DFT results

A surface Al atom (bonded to F and 4 O, and to Cl of the adsorbate; 1.8 Å below the adsorbate-free surface's top heavy atom) beside intact adsorbed SiH2Cl2 on amorphous Al₂O₃ with 7.2 F atoms/nm² (coverage 0.90 per nm²) was studied in r²SCAN+rVV10 (remark: one small patch, and a learned potential made the glass; the surface is metastable, as it has a lower form), where its bond distance R(Al–F) equals 1.81 Å, its d_min(Al–O) equals 1.82 Å, its maximum Al–O bond length equals 2.01 Å and its substrate–adsorbate bond distance d(Al–Cl) equals 2.52 Å.
A surface Al atom (bonded to F and 3 N; 1.7 Å below the adsorbate-free surface's top heavy atom; one of 4 alike) beside reacted SiCl4 (split into Cl3Si (on F) and Cl (on Al)) on (0001)-oriented AlN with three-quarters of a monolayer of fluorine atoms, referenced to the topmost aluminum layer (coverage 1.00 per nm²) was studied in r²SCAN+rVV10 (remark: the slab has an unscreened polarization field; other products may be lower), where its bond distance R(Al–F) equals 1.66 Å, its d_min(Al–N) equals 1.89 Å and its maximum Al–N bond length equals 1.91 Å.